Q: What does r²SCAN on HSE06 geometries give for Be on B's site next to Be on B's site in h-BN in P63/mmc (at the measured lattice, charge +1, spin 3/2, about C1 symmetry, nucleus: Be with 3 N at 1.54 to 1.58 Å, part of the defect, 1.58 Å from the atom with the most spin)?
A: The isotropic ⁹Be HFCC a_iso is 2.32 MHz, the ⁹Be dipolar HFC constant A_dip (A∥ = A_iso + 2A_dip) is -0.57 MHz, the ⁹Be nuclear quadrupolar coupling constant C_Q is 2.29 MHz and the spin-up minus spin-down electron count in the atom's Voronoi cell is 0.009 electrons.

Task: estimate the PBEsol on HSE06 geometries result for the Be-Zn pair (BeAl–ZnAl) in AlN (charge -1, spin 1/2, about Cs symmetry, nucleus: Be with 4 N at 1.80 to 1.84 Å, part of the defect, 1.81 Å from the atom with the most spin).
Answer: isotropic ⁹Be HFCC a_iso 2.79 MHz, ⁹Be dipolar HFC constant A_dip (A∥ = A_iso + 2A_dip) -0.55 MHz, ⁹Be nuclear quadrupolar coupling constant C_Q 0.32 MHz and spin-up minus spin-down electron count in the atom's Voronoi cell 0.000 electrons